First-principles data

formula; symmetry; system; method; remark; result
monoclinic hafnia; No. 14; Ir(Hf) center, net spin moment: 0 μB for charge -5, 1 μB for charge -6, metastable defect configuration for charge -5; DFT (r2SCAN); "the same atoms are lower as another defect; an unsure charge correction; one charge would lose its carrier to a band; such barriers missed their lab check, and real ones can be far lower"; classical capture barrier from the configuration-coordinate curves (electron capture at charge -5) 0.49 eV
bare CoSi2(111), ending in a Si-Co-Si trilayer; -; "C atom (bonded to 3 F and C; 2.7 Å above the adsorbate-free surface's top heavy atom) of intact adsorbed hexafluoroacetylacetone (enol), coverage 0.91 per nm²"; RPBE ΔSCF on r2SCAN+rVV10 geometries; not checked against measurements; core-level C 1s binding-energy shift (relative to C bonded to 3 F and C in gaseous Hhfac, 1.32, 1.34, 1.35 and 1.54 Å from its heavy neighbours, after adding the adsorbate-free surface's work function) -2.11 eV
bare Ru(0001) slab; -; "(cyclopentadienyl)tris(dimethylamido)hafnium adsorbed on a full inhibitor layer of trichloro(propyl)silane (bound by Si(nPr)Cl3 → SiC3H7Cl* + 2 Cl*; 1.3 per nm²), less one molecule per cell,, 1.57 nm² periodic slab, gas held at 10 Pa"; transition-state theory on r2SCAN+rVV10; "not checked against measurements; the inhibitors move aside, over an unknown barrier; with estimated vibrations"; log10 of the equilibrium fractional coverage by the intact molecule, ignoring reactions (250 °C) 0.0
zinc-blende gallium phosphide; -; V(P) center, charge 0, spin 1/2, about Cs symmetry, nucleus: Ga with 3 P at 2.39 to 2.49 Å, 3.59 Å from the atom with the most spin; DD-PBE0 on HSE06 geometries; this charge is never the stable one; net spin on the atom (in its Voronoi cell) 0.065 electrons